ωB97X-D3(BJ) predicts that the reactant complex of the gas-phase protolysis Ni(tmeda)Cl2 + H2O2 → Ni(tmeda)(OOH)Cl + HCl (triplet; tmeda: tetramethylethylenediamine) has a r_Ni–Cl (bond cleaved in the reaction) of 2.28 Å, a Mayer bond order of the Ni–Cl bond broken in the reaction of 0.71, a r_H–O (bond cleaved in the reaction) of 0.99 Å, a Mayer bond order of the H–O bond broken in the reaction of 0.91, a distance between the Ni and O atoms that become bonded in the reaction of 2.26 Å and a MBO of the Ni–O bond that forms in the reaction of 0.26. ωB97M-V//ωB97X-D3(BJ) gives the protonolysis reaction SiH3N(CH3)2(g) + CH3CH2OH(g) → SiH3OCH2CH3(g) + HN(CH3)2(g) a 298 K reaction enthalpy of -41.7 kJ/mol, a free enthalpy of reaction ΔrG at 100 °C and 1 bar of -40.8 kJ/mol, a free enthalpy of reaction ΔrG at 200 °C and 1 bar of -40.1 kJ/mol, a free enthalpy of reaction ΔrG at 300 °C and 1 bar of -39.2 kJ/mol and a free enthalpy of reaction ΔrG at 400 °C and 1 bar of -38.3 kJ/mol. DFT-r2SCAN predicts that solute V atoms in diniobium nitride [P-31m] (chemical potentials bounded by the elemental phases or spontaneous vacancy formation, competing compounds not considered) (remark: not checked against measurements) has an activation energy for interstitial diffusion at equilibrium under Nb-rich conditions, referenced to the most stable site of 5.82 eV and an activation energy for interstitial diffusion at equilibrium under N-rich conditions, referenced to the most stable site of 7.39 eV. DFT-r2SCAN gives a Zn atom (bonded to 5 O; 3.86 Å from the defect) at an O vacancy holding one H (charge +1; as H on metal; the missing O was bonded to 2 In and 2 Zn; nearest metals In at 1.9 Å, Zn at 2.0 Å, Zn at 2.2 Å, In at 3.0 Å and Ga at 3.0 Å) in amorphous 1:1:4 indium-gallium-zinc oxide (remark: not checked against measurements; a learned potential made the glass; without the cell's charged background, about 0.2 eV higher per unit of positive charge; with the core hole its sign may differ) an initial-state zinc 1s core-electron binding energy minus its mean value in the film without defects of -0.22 eV and a defect-induced initial-state shift in the Zn 1s binding energy of the same atom of 0.36 eV. DFT-HSE06 gives a complex of a H interstitial and vanadium incorporated on the Si sublattice in 4H-silicon carbide (at the k site of Si, total magnetic moment 0 μ_B for q = +2 and 1 μ_B for q = +1) a generalised configuration coordinate offset ΔQ between the +2 and +1 charge states of 1.44 amu^½ Å and a largest single-atom relaxation between charge states +2 and +1 of 0.32 Å. DD-RSH-CAM gives Br on P's site in GaAl3P4 [P-43m] (an ordered alloy) (remark: this charge state isn't settled) a nearest-neighbor Br-Al distance (charge state +2) of 2.64 Å, a Br displacement from the ideal lattice site, charge state +2 of 0.04 Å, a nearest-neighbor Br-Al distance (charge state +1) of 2.62 Å, a Br displacement from the ideal lattice site, charge state +1 of 0.06 Å, a nearest-neighbor Br-Al distance (charge state 0) of 2.57 Å and a Br displacement from the ideal lattice site, charge state 0 of 0.03 Å. ωB97M-V/SMD//B3LYP-D4 predicts that TS2 (In(OH)2(H2O)-PH2 + H2SO4, In–P cleavage, InP cluster model, aq.) (3 further explicit waters, etchant at 1 mol/L, its parts already together, a path on which the metal first binds the new group; at this point: In-O forms) has a WBI of the In–P bond to the leaving group of 0.62, an IAO charge on the central In atom of 1.50 e, a net atomic charge of the leaving P from IAO population analysis of 0.27 e and an In-O Wiberg bond order (forming bond) of 0.05. LDA on r2SCAN+rVV10 geometries gives a T-phase (P42/nmc) HfO2 (101) film with 6 layers of metal ions and vacuum on both sides (indexed on a 3.6 × 3.6 × 5.2 Å cell, with 2 H2O taken up on each face, doped with 2 Gd for Hf and 1 O vacancy per 45 Å² cell, dopants in the second cation layer at the face with the lower vacuum level before doping) (remark: not checked against measurements; sensitive to the arrangement of H) a doping-induced shift in the vacuum-level offset (high-E_vac side minus low-E_vac side, as assigned before doping) of 1.06 eV. r2SCAN-D4/SMD//B3LYP-D4 gives the reaction in which HO2⁻ in water oxidizes the silicon–silicon bond of the Si model cluster SiF3-SiH2SiH3 (reactants plus 3 explicit H2O, etchant conc. 1 M, multistep oxidative route) (remark: this method missed its lab check) a Gibbs free energy of the reactant complex relative to the separated reactants at 25 °C of 17.1 kJ/mol, a ΔG of the first intermediate (adduct) vs. separated reactants at 25 °C of -65.0 kJ/mol, a Gibbs energy at 25 °C of the 2nd TS (Si–O bond formation, 3 hydrogen transfers) minus that of the separated reactants of -18.9 kJ/mol, a G(INT2, adduct) − G(separated reactants) at 25 °C of -40.3 kJ/mol, a Gibbs energy ΔG of the Si–O bond-breaking transition state TS3 at 25 °C referenced to infinitely separated reactants of -38.5 kJ/mol and a free energy of adduct intermediate IM3 with respect to the isolated reactants at 25 °C of -64.3 kJ/mol. RPBE//rev-vdW-DF2 gives the reaction Sc(Me-amd)Cp2(g) + 4 Al(CH3)3(g) → Al3Sc(s) + AlCp(g) + 19/2 C2H4(g) + 2 HCN(g) + 5 H2(g) (Me-amd: N,N'-dimethylacetamidinate) (remark: this method missed its lab check, putting depositions too far uphill) a ZPE-uncorrected reaction energy (electronic energies only) of 11.41 eV, a Gibbs reaction energy at 200 °C, all gases at 1 bar each of 2.99 eV, a Gibbs reaction energy at 300 °C, all gases at 1 bar each of 1.48 eV and a Gibbs reaction energy at 400 °C, all gases at 1 bar each of -0.01 eV. r2SCAN+rVV10 gives a free-standing (-111) film of 6 cation layers cut from monoclinic (P21/c) HfO2 (with 2 H2O taken up on each face per 44 Å² cell) (remark: the same calculation in HSE06 missed its lab check; sensitive to the arrangement of H; the k-mesh can miss a band edge) an ionisation energy I from bulk Ev (mean of top and bottom faces) of 6.50 eV. r2SCAN+rVV10 predicts that Na-doped polar orthorhombic Hf0.5Zr0.5O2 (Pca2₁) with Na on 6.25% of cation sites and charge-compensating vacancies on 4.69% of O sites (0 GPa, Hf15Zr15Na2O61 quasirandom supercell, single configuration, single domain, 1-axis on the long axis, 3-axis on the polarization vector as defined from cubic fluorite) (remark: not checked against measurements) has a piezoelectric constant e33 of -0.56 C/m2, a piezoelectric constant e31 of 1.24 C/m2, a piezoelectric constant e32 of -1.56 C/m2, a piezoelectric constant e15 of 0.26 C/m2 and a piezoelectric constant e24 of 0.72 C/m2. DFT-r2SCAN gives a Ga atom (bonded to 4 O; 3.67 Å from the defect) at interstitial H (charge -1; as H on metal; nearest metals Ga at 1.5 Å, Ga at 2.8 Å, Ga at 3.0 Å, Ga at 3.3 Å and In at 3.4 Å) in amorphous indium-gallium oxide (1:2 In:Ga) (remark: such values missed their lab check; a learned potential made the glass; usually not the lowest form at this charge) a gallium-71 quadrupolar coupling C_Q of 7.8 MHz and an asymmetry parameter η of the electric field gradient tensor of 0.82. DFT (LDA) predicts that an uncharged 180° wall between polar domains in SnS-structured monolayer GeS (at +2% strain along the armchair axis with the other axis held, started on a row with an upper metal, two walls per 6 cells) (remark: not checked against measurements; the wall may be at a saddle, and functionals differ widely) has a wall line energy γDW (negative values indicate a preference for stripes) of 71.77 meV/Å and a maximum polar displacement within a domain as a fraction of the single-domain value of 0.93. RPBE gives Mo diffusion along the Σ13 (31-40)[0001] symmetric tilt grain boundary in hcp Ru (remark: the same calculation in r2SCAN missed its lab check) a total activation energy for diffusion along [0001] of 2.79 eV, a total activation energy for diffusion along [5-720] of 2.88 eV, an activation energy in the easiest direction minus the bulk value of -2.10 eV and a minimum Qgb plus segregation energy, relative to lattice diffusion of -2.44 eV. optB88-vdW//rev-vdW-DF2 predicts that F transfer from adsorbed SiFI3 to the Si/Ti-terminated C54-TiSi2(131) surface (unit cell with a < b < c) to give SiI3* and F* (remark: the same calculation in rev-vdW-DF2 missed its lab check; the path may rise further; it probably has a faster way to split; only an estimate, as no saddle converged) has an ETS − E(gas-phase reactant) of -2.04 eV. LAK on r2SCAN geometries predicts that an O atom (bonded to 2 In and 1 Ga; 2.50 Å from the defect) at an O vacancy with one H 4.1 Å away (charge -1; as H on metal; the missing O was bonded to 3 In and 1 Ga; the metals nearest to the vacant site are In at 1.6 Å, In at 1.7 Å, In at 2.5 Å, In at 3.3 Å and In at 3.4 Å) in amorphous 4:1:1 indium-gallium-zinc oxide (remark: such values missed their lab check; a learned potential made the glass; it may ionize in a larger cell; metals trap two of the electrons, and in HSE06 such forms are almost never as stable as charge +1) has an electric quadrupole coupling constant C_Q of the O-17 nucleus of 5.65 MHz. HSE06 on r2SCAN geometries predicts that an In atom (with a share of the trapped electrons; neighbours O at 2.21, 2.23, 2.27 and 2.42 Å; nearest metal Zn at 2.75 Å; 1.99 Å from the defect) at an O vacancy holding one H (charge -1; as H on metal; the missing O was bonded to 1 In and 3 Zn; nearest metals Zn at 1.3 Å, In at 2.0 Å, Zn at 2.1 Å, Zn at 2.3 Å and Zn at 3.1 Å) in amorphous indium-zinc oxide (1:3 In:Zn) (remark: such values missed their lab check, which had only other elements; a learned potential made the glass; it may ionize in a larger cell; metals trap two of the electrons, and in HSE06 such forms are almost never as stable as charge +1) has a ¹¹⁵In C_Q of -262 MHz and an asymmetry parameter η of the electric field gradient tensor of 0.81. DFT-r2SCAN gives O interstitial near the amorphous HfO2/amorphous Al2O3 interface (d = 0.1 Å from interface 2 (a-Al2O3 side), Al_1Hf_2O_1 neighbour shell at q = 0, Al_1Hf_2 at q = -2) (remark: one site in one model; not converged with the cell's size; the same calculation in HSE06 missed its lab check) a (0/-2) charge transition level above the VBM of amorphous HfO2 of 0.91 eV. rev-vdW-DF2 on r2SCAN+rVV10 geometries gives the reaction Ga-O + HCl → Ga-Cl + H-O of one molecule with one Ga-O bond in Ga2O3 in non-crystalline form (min. found across such bonds) (remark: the same calculation in r2SCAN+rVV10 missed its lab check on reaction energies; a learned potential made the glass; the search is unsure in glasses with a metal; the attacked bond doesn't fully break) a ΔEr with respect to the isolated gas molecule and the empty glass host (exothermic if < 0) of -1.36 eV. detailed balance with unit sticking on r2SCAN+rVV10//rev-vdW-DF2 gives SiH3CH3 adsorbed on Si-terminated hexagonal MoSi2(10-11) (remark: the same calculation in rev-vdW-DF2 missed its lab check on binding energies) a log10(k_des/s⁻¹) at 200 °C of 11.8, a log10(k_des/s⁻¹) at 300 °C of 12.2 and a log10(k_des/s⁻¹) at 400 °C of 12.5. BEEF-vdW on rev-vdW-DF2 geometries predicts that an ordered monolayer of the carboxylic acid C7H6O2 (R-COOH → RCOO* + ½ H2, R = phenyl) on bare θ-TaN(0001), ending in Ta (areal density 3.84 nm⁻², 2-molecule supercell) (remark: this kind of calculation missed its lab check; such changes were mostly too negative; a carboxylate has bent over, and binds through its carbon too; a ring has leant over, and binds through its carbons) has a work function shift ΔΦ on coating of -1.61 eV. harmonic transition-state theory on RPBE//rev-vdW-DF2 gives the reaction Cu(C2H5)* + H* → Cu* + C2H6* on Al/Cu-terminated θ-CuAl2(101) a lg(kf/s⁻¹) at 200 °C, site-normalised, unit coverages of 2.9, a lg(kf/s⁻¹) at 300 °C, site-normalised, unit coverages of 4.8, a lg(kf/s⁻¹) at 400 °C, site-normalised, unit coverages of 6.1 and a lg(k_rev/s⁻¹) at 300 °C, site-normalised, unit coverages of -2.6. PBEsol on r2SCAN geometries predicts that vacancy-mediated Ca diffusion in Ni2Al3 [P-3m1] (Ni-site substitutional–vacancy pair, vacancy also on the Ni site) (remark: not checked against measurements; an upper bound; activation energies built on it missed their lab check) has a barrier to migration parallel to the (001) plane of 3.32 eV, an upper bound on the migration barrier for three-dimensional diffusion of 3.59 eV and a peak energy of the highest impurity–vacancy exchange step, measured from the most strongly bound impurity–vacancy pair of 2.77 eV.